Simulation summary

Within r2SCAN+rVV10 shifted to the HSE06 gap, Fr2TlYBr6 (Fm-3m) is found to have an onset of direct absorption at 10 per μm of 5.38 eV, a direct absorption at 589 nm of 0.00 per μm and an efficiency of an ideal solar cell 0.5 μm thick by direct absorption of 0.0 %.